Calculated properties

Compound & Space group & Method & Bulk modulus B [GPa] \\
\hline
GaInZn2As2S2 & Pm & r²SCAN & 68 \\
Fe2Li2KRb3F12 & P4/nmm & r²SCAN & 50 \\